Calculated properties

Within r²SCAN, tetragonal CaCuAu<sub>3</sub> (#107) is found to have an interband ε2 (3 eV) of 8.0 and an interband ε2 (5 eV) of 5.3.

rhombohedral RbZn<sub>2</sub>NpCl<sub>8</sub> (#148) was studied in r2SCAN+U, where its site moments (Np) equals 3.72 μB.

tetragonal Ba<sub>2</sub>Pt<sub>4</sub>Bi<sub>3</sub>Sb (#115) was studied in r2SCAN+rVV10, where its resistivity times mean free path along worst axis equals 71.7 ×10⁻¹⁶ Ω m².

Au2InSb (Amm2) was studied in HSE06, where its calculated band gap equals 0.00 eV.

tetragonal Ga<sub>2</sub>GeTe<sub>4</sub> (#121) was studied in r2SCAN+rVV10, where its nearest neighbours (Ga–Te) equals 2.65 Å and its nearest neighbours (Ge–Te) equals 2.88 Å.

Within r²SCAN, Bi2MgO4 (C2/m) is found to have a bulk over shear modulus of 1.70, a longitudinal sound speed of 3.63 km/s, a transverse sound speed of 2.08 km/s, a mean sound speed of 2.32 km/s, a Debye temperature of 279 K and a minimum lattice thermal conductivity of 0.71 W/(m K).

Within r2SCAN+rVV10 shifted to the HSE06 gap, monoclinic C<sub>14</sub>H<sub>8</sub>N<sub>2</sub>O<sub>4</sub> (#7) is found to have a refractive index at long wavelengths of 1.83, an electronic permittivity of 3.36, a refractive index at 589 nm of 1.90, a birefringence at long wavelengths of 0.477, a birefringence at 589 nm of 0.548 and a Abbe number of 17.

tetragonal LaRhIn<sub>5</sub> (#123) was studied in r²SCAN, where its absorption of a small sphere in water (400 to 700 nm) equals 16 μm²/μm³ and its absorption of a small sphere in water (700 to 1350 nm) equals 4.7 μm²/μm³.

Within r²SCAN, orthorhombic ordered Rb<sub>0.5</sub>K<sub>0.5</sub>Fe<sub>2</sub>S<sub>3</sub> (#38) is found to have a quadrupole coupling size (K) of 0.582 MHz, a highest NQR line (K) of 0.291 MHz, a field gradient Vzz (Fe) of 3.03 ×10²¹ V/m² and a field gradient's asymmetry (Fe) of 0.43.

Within r²SCAN, G-phase Zr<sub>6</sub>Co<sub>16</sub>Ge<sub>7</sub> is found to have a volume of 13.4 Å³/atom.

monoclinic ZnGe<sub>2</sub>Br<sub>6</sub> (#15) was studied in r2SCAN+rVV10, where its formation energy equals -0.69 eV/atom.

tetragonal CaLa<sub>4</sub>Te<sub>5</sub> (#139) was studied in r2SCAN+rVV10, where its nearest neighbours (Ca–Te) equals 3.14 Å and its nearest neighbours (La–Te) equals 3.22 Å.